- theta-Al2O3 (C2/m), Hf on Al's site next to N on O's site, charge -1, spin 1/2, on the Al site with 6 O at a mean 1.93 Å and the O site with 4 Al at a mean 1.93 Å, about Cs symmetry, nucleus: Al with 4 O at 1.75 to 1.80 Å, 2.98 Å from the atom with the most spin, mean of 2 alike: HSE06 hybrid DFT (remark: the isotropic part lacks core polarization) isotropic ²⁷Al HFCC 33.2 MHz, ²⁷Al anisotropic hyperfine constant b (A∥ = a + 2b) 7.81 MHz
- wurtzite AlN (P63mc), B on Al's site next to B on Al's site, charge -1, spin 1/2, about C1 symmetry, nucleus: Al with 4 N at 1.88 to 2.01 Å, 3.18 Å from the atom with the most spin: HSE06 hybrid DFT (remark: this charge is never the stable one; the isotropic part lacks core polarization) isotropic ²⁷Al HFCC 82.7 MHz, ²⁷Al anisotropic hyperfine constant b (A∥ = a + 2b) 3.10 MHz